Crystal & Symmetry & System & Method & Remark & Result & measured \\
\hline
calcium nitride fluoride & Fd-3m, No. 227 & - & DFT (PBEsol) & - & bulk modulus 75 GPa & - \\
Ag4Co & I4/m & - & EAM (force field) & without LO-TO splitting & top zone-centre optical mode 201 1/cm & - \\
Sc4TiN4 (scandium titanium nitride) & I4/m, No. 87 & - & MACE-MPA-0 (machine-learned potential) & - & average volume per atom 12.5 Å^3/atom & - \\
gallium mononitride & R3m, No. 160 & (0001) in-plane biaxial strain of -1.6% & TASK & - & calculated direct band gap 2.945 eV & unstrained GaN (P63mc): band gap 3.36 eV (bulk) \\
Pb7SnSe8 (lead tin selenide) & P4/mmm, No. 123 & at the lattice parameters of Pb7SnS8 & DFT (r2SCAN) & - & avg. NN distance rNN 2.969 Å; average Se-site bond length (6 nearest neighbors) 2.981 Å & - \\
Ge3Si7 & Imm2 & +0.5% uniaxial strain along [010] & DFT (r2SCAN) & - & lowest ω_opt(Γ) (< 0 if imaginary) 84.90 1/cm & - \\
K2AgIrCl6 (potassium silver iridium chloride) & P-3m1, No. 164 & uniaxial [1-100] strain of -0.5% & DFT (r2SCAN) & - & total energy per atom referenced to zero strain 0.054 meV atom⁻¹; stress along the uniaxial loading direction (positive for tension) -0.124 GPa & - \\
rock-salt calcium monoselenide & Fm-3m, No. 225 & uniaxial [111] strain of +1.5% & DFT (r2SCAN) & - & unit cell dimension a 5.958 Å; density 3.740 g/cc; avg. NN distance rNN 2.979 Å; minimum first-shell distance around Se 2.979 Å; maximum distance from Se to its first-shell neighbors 2.979 Å; average lateral strain -0.378 % & unstrained CaSe (Fm-3m): density 3.8 g/cm³; unstrained CaSe (rock salt, Fm-3m): a = 5.924 Å \\
RbMgCl3 & Pm-3m & -0.5% biaxial strain in the (110) plane & PET-OMAD-S+D3(BJ) (machine-learned potential) & - & lowest ω_opt(Γ) (< 0 if imaginary) 73.36 1/cm & - \\
L11 PdAg & R-3m & - & EAM (force field) & - & average volume per atom 16.0 Å^3/atom & - \\
Mg6Ga2N (magnesium gallium nitride) & Fm-3m, No. 225 & - & DFT (PBEsol) & - & average volume per atom 17.5 Å^3/atom & - \\
CdBe3S3Se & Pmm2 & - & DFT (r2SCAN) & - & average volume per atom 17.5 Å^3/atom & - \\